DFT results

r2SCAN run on RbCrSe2 (R-3m), (11-20) surface, 7.6 Å film finished: mean distance to the nearest neighbour = 2.702 Å, distance between the film's outermost nuclei = 6.930 Å, shortest distance between two atoms = 2.413 Å
r2SCAN run on Pd1 S8 Ti4 (C2/m) finished: density of states within about 0.4 eV of the Fermi level = 0.334 states/eV per atom
HSE06 run on Pb4 S4 Se1 Sn1 (C2), aluminum substituting for tin (Al_Sn), 1 out of 5 (remark: doubtful: the cells may differ in a second way, such as a distortion that only some of them made, so their differences needn't come from the stated change) finished: substitution energy = -0.78 eV
PBEsol run on Ba1 Bi1 O6 Rh1(11-20) slab (P312), 5.4 Å thick film finished: surface energy = 0.62 J/m²